| Compound | Space group | Case | Theory | Remark | Result |
|---|---|---|---|---|---|
| gas-phase reaction [ZnMe(OEt)]2 → 2 ZnMe(OEt) | - | - | a collision-limit estimate on r²SCAN-D4//PBE0-D3(BJ) | not checked against measurements | log10 of the upper-bound first-order rate constant (s⁻¹) in the high-pressure limit at 200 °C 2.2; log10 of the upper-bound first-order rate constant (s⁻¹) in the high-pressure limit at 300 °C 5.1; log10 of the upper-bound first-order rate constant (s⁻¹) in the high-pressure limit at 400 °C 7.2 |
| α-GaN | - | iridium at the gallium position, lowest formation energy configuration for each q | HSE06 | a doubtful electronic state; it may have changed its form; not checked against measurements | strain-induced shift in formation energy under -2% in-plane biaxial strain on (001), q = +1, EF = E_VBM 232 meV |
| As segregated at the Σ5 (310)[001] symmetric tilt grain boundary in fcc Cu | - | Cu substitutional site, 1.6 Å off the boundary plane, 1 solute/0.81 nm² | r2SCAN | this method missed its lab check | solute segregation energy, referenced to a substitutional site in bulk Cu (negative values favour segregation) -0.28 eV |
| the reaction CHC(C)NH2* → CHC(C)NH* + H* on Co/Si-terminated CoSi2(110) | - | - | optB88-vdW//rev-vdW-DF2 | the same calculation in rev-vdW-DF2 missed its lab check | activation energy from the adsorbed reactant 0.88 eV |
| (10-10) face of AlN whose topmost Al atoms each carry one NH2 and whose topmost N atoms each carry one H | - | band of the Al-N stretch of NH2 bonded to Al (the higher in wavenumber of 2 such; one mode per cell) at the reacting site before the step N-H* + HfCl4 → N-HfCl3* + HCl, in-plane cell area of 0.9 nm² | PBEsol | - | mean bond distance of the stretching bonds 1.843 Å |
| amorphous oxide with a metal composition of In:Ga:Zn = 5:1:6 | - | O atom (of those within 4 Å) whose 1s level changes most at an O vacancy (charge +2) | r²SCAN with a full core hole | such values missed their lab check; a learned potential made the glass; some sites aren't minima in HSE06; some sites include a lasting rearrangement of the glass | O K-edge absorption onset shift relative to the same atom without the defect, maximum over 28 sites 0.29 eV; 1σ dispersion of the change in onset position of the oxygen K absorption edge over 28 sites 0.36 eV; chemical shift of the O K-edge NEXAFS onset from the same atom's defect-free value, mean across the 3 sites with 2 In and 1 Zn in the first coordination shell -0.49 eV; edge-onset shift of the O K-edge X-ray absorption, same atom with versus without the defect, mean over 3 sites bonded to 4 In -0.66 eV; O K-edge XAS onset shift versus the same atom in the defect-free cell, averaged over 5 sites with 1 In, 1 Ga and 2 Zn neighbours -0.49 eV; chemical shift of the O K-edge NEXAFS onset from the same atom's defect-free value, mean across the 5 sites with 1 In and 3 Zn in the first coordination shell -0.21 eV |
| reactant complex of the gas-phase abstraction Ru(cod)(CO)3 + H → Ru(cyclo[CH2CH2CHCHCH2CHCHCH])(CO)3 + H2 | - | doublet; cod: 1,5-cyclooctadiene | ωB97M-V//ωB97X-D3(BJ) | not checked against measurements | 298 K enthalpy referenced to the isolated reactants -107.0 kJ mol⁻¹ |
| interstitial H near the interface of pseudomorphic In0.5Ga0.5P on GaAs(001) | - | 5.3 Å into the In0.5Ga0.5P from interface 1, bonded to 1 P at charge +1, bonded to 1 Ga at charge -1, Fermi level at the VBM of GaAs, against H2 molecules | HISS | one site in one model; not checked against measurements | formation energy (q = 0) 1.96 eV |
| zinc-blende ZnS | F-43m | S on Zn's site, net spin 1 μB at charge +1 and 0 μB at charge 0 | HISS | this method missed its lab check | donor level (+/0) above Ev 0.89 eV; donor level (+/0) below Ec 3.03 eV |
| Ti at the Ir Σ3 (112)[1-10] symmetric tilt GB (fcc) | - | Ir substitutional site, 0.5 Å off the boundary plane, 1 solute/0.72 nm² | r2SCAN | this method missed its lab check | solute segregation energy, referenced to a substitutional site in bulk Ir (negative values favour segregation) 0.36 eV |
| Si(100)-(2×1), with one H on each dimer atom, after adding 2.5 HCl per nm² | - | one impact of a neutral 25 eV Ar atom, incident at 90° to the surface plane, undeflected path 0.89 Å from H and 0.40 Å from Si, respectively 0.8 and 2.1 Å beneath the highest host atom, depth positive below that atom, target temperature 0 K | r²SCAN molecular dynamics | one trajectory, not a mean | increase in potential energy at t = 35.1 fs 11.12 eV; increase in potential energy at t = 56.8 fs 8.62 eV; increase in potential energy at t = 131.9 fs 18.61 eV; increase in potential energy at t = 209.3 fs 14.48 eV; increase in potential energy at t = 296.5 fs 13.76 eV; increase in potential energy at t = 353.7 fs 11.97 eV |
| rutile SnO2 | - | cadmium at the tin position, lowest formation energy configuration for each q | HSE06 | the supercell may bias an open shell's anisotropy; not checked against measurements | lowest principal value of the force dipole tensor at defect charge q = -1, Fermi level at the top of the valence band (positive when it dilates the crystal) 5.5 eV; middle eigenvalue of the elastic dipole tensor, charge state -1, EF at the valence band maximum (positive for lattice expansion) 10.3 eV; largest principal value of the elastic dipole tensor in charge state -1 with the Fermi level at the VBM (positive for lattice expansion) 12.3 eV |
| a-Ga-Zn-O (cation ratio Ga:Zn = 5:1) | - | Zn atom (bonded to 4 O; 4.00 Å from the defect) at an O vacancy holding one H (charge -1; as H on metal; the missing O was bonded to 2 Ga and 1 Zn; nearest metals Ga at 1.6 Å, Ga at 1.6 Å, Zn at 2.3 Å, Ga at 2.9 Å and Ga at 3.1 Å) | LAK on r²SCAN geometries | such values missed their lab check; a learned potential made the glass; metals trap two of the electrons | ⁶⁷Zn NMR quadrupolar coupling parameter C_Q -15.7 MHz |
| HfZrO4 | Pc | N on O's site next to Sr on Hf's site, polar orthorhombic phase, Hf and Zr in alternate (001) planes, charge +2, spin 1/2, on the O site with 2 Hf and 1 Zr at a mean 2.11 Å, about C1 symmetry, nucleus: O with 2 Zr at 2.03 to 2.17 Å and 1 Hf at 2.14 Å, 2.59 Å from the atom with the most spin | HSE06 | - | smallest-magnitude principal value of the ¹⁷O hyperfine tensor 0.00 MHz; ¹⁷O principal hyperfine coupling constant (middle by magnitude) 0.36 MHz; largest-magnitude principal value of the ¹⁷O hyperfine tensor -5.18 MHz; core-polarization contribution to the ¹⁷O isotropic hyperfine coupling constant 1.00 MHz |
| a-Ga-Zn-O (cation ratio Ga:Zn = 1:5) | - | O vacancy holding one H (charge 0; as H on metal; the missing O was bonded to 1 Ga and 3 Zn; nearest metals Zn at 1.6 Å, Ga at 1.9 Å, Zn at 2.3 Å, Zn at 2.3 Å and Ga at 3.2 Å) | r2SCAN | not checked against measurements; a learned potential made the glass; it may ionize in a larger cell; this form is never the stable one in HSE06 | RMS field spread σB of the whole In, Ga and H EPR hyperfine pattern about its center of gravity 103.3 mT; rms width of the whole ESR spectrum from In, Ga and H hyperfine coupling with the dominant nucleus omitted 4.2 mT; normalized participation ratio of the spin density (~150-atom cell) 0.040 |
| non-defective In-O bond near the Al2O3-on-In0.5Ga0.5As(001) interface (cation-terminated) | - | 0.5 Å into the amorphous Al2O3 from interface 1, the upper cation-terminated (001) face of In0.5Ga0.5As against Al2O3, total charge 0, reaction: among the atoms of In-O + HF, a step that breaks In-O and F-H and forms O-H | r²SCAN+rVV10 | one path at one site in one model; not checked against measurements | reaction energy -1.07 eV |